DFT results

Fe2GeI8 (C2/m) by r²SCAN+U+rVV10 => average partial charge on iron by Bader partitioning 1.13 e, average partial charge on germanium by Bader partitioning 0.76 e, average partial charge on iodine by Bader partitioning -0.38 e
CsCo2PdBr8 (R-3) by r²SCAN+U+rVV10 => average partial charge on cesium by Bader partitioning 0.86 e, average partial charge on cobalt by Bader partitioning 1.07 e, average partial charge on palladium by Bader partitioning 0.69 e, average partial charge on bromine by Bader partitioning -0.46 e
Ga4NiMnSc2 (Amm2) by r2SCAN => average partial charge on scandium by Bader partitioning 1.53 e, average partial charge on manganese by Bader partitioning -0.11 e, average partial charge on nickel by Bader partitioning -0.76 e, average partial charge on gallium by Bader partitioning -0.55 e
NpTlBr4 (C2/c) by r²SCAN+rVV10 => average partial charge on thallium by Bader partitioning 0.71 e, average partial charge on neptunium by Bader partitioning 1.97 e, average partial charge on bromine by Bader partitioning -0.67 e
NiTa2Se4S2 (C2/m) by r²SCAN+rVV10 => average partial charge on nickel by Bader partitioning 0.41 e, average partial charge on tantalum by Bader partitioning 1.89 e, average partial charge on selenium by Bader partitioning -0.65 e, average partial charge on sulfur by Bader partitioning -0.80 e
VNp2K2S6 (C2/m) by r²SCAN+rVV10 => average partial charge on potassium by Bader partitioning 0.82 e, average partial charge on neptunium by Bader partitioning 2.00 e, average partial charge on vanadium by Bader partitioning 1.41 e, average partial charge on sulfur by Bader partitioning -1.18 e
Rh2Mg3Li (P-3m1) by r2SCAN => average partial charge on lithium by Bader partitioning 0.83 e, average partial charge on magnesium by Bader partitioning 1.49 e, average partial charge on rhodium by Bader partitioning -2.65 e
NbNi4Rh (F-43m) by r2SCAN => average partial charge on niobium by Bader partitioning 1.44 e, average partial charge on nickel by Bader partitioning -0.23 e, average partial charge on rhodium by Bader partitioning -0.52 e
Bi4CrTi10Sb (I422) by r2SCAN => average partial charge on titanium by Bader partitioning 0.91 e, average partial charge on chromium by Bader partitioning -1.00 e, average partial charge on bismuth by Bader partitioning -1.57 e, average partial charge on antimony by Bader partitioning -1.80 e
Ga3Nb4Ti2C3 (C2/c) by r2SCAN => average partial charge on titanium by Bader partitioning 1.49 e, average partial charge on niobium by Bader partitioning 1.29 e, average partial charge on gallium by Bader partitioning -0.78 e, average partial charge on carbon by Bader partitioning -1.93 e
Zn2AuAgCa (Imm2) by r2SCAN => average partial charge on calcium by Bader partitioning 1.44 e, average partial charge on silver by Bader partitioning -0.33 e, average partial charge on gold by Bader partitioning -1.11 e, average partial charge on zinc by Bader partitioning 0.00 e
Ga2Pd2MgLa (P-3m1) by r2SCAN => average partial charge on lanthanum by Bader partitioning 1.53 e, average partial charge on magnesium by Bader partitioning 1.59 e, average partial charge on palladium by Bader partitioning -1.26 e, average partial charge on gallium by Bader partitioning -0.30 e
RhMn2 (Pnma) by r2SCAN => average partial charge on manganese by Bader partitioning 0.51 e, average partial charge on rhodium by Bader partitioning -1.02 e
Ru2NdB2 (Fddd) by r2SCAN => average partial charge on neodymium by Bader partitioning 1.64 e, average partial charge on ruthenium by Bader partitioning -0.46 e, average partial charge on boron by Bader partitioning -0.36 e
KLiCrCl6 (C2) by r²SCAN+U+rVV10 => average partial charge on potassium by Bader partitioning 0.88 e, average partial charge on lithium by Bader partitioning 0.91 e, average partial charge on chromium by Bader partitioning 1.76 e, average partial charge on chlorine by Bader partitioning -0.59 e
InRhTb (P-62m) by r2SCAN => average partial charge on terbium by Bader partitioning 1.52 e, average partial charge on rhodium by Bader partitioning -1.46 e, average partial charge on indium by Bader partitioning -0.06 e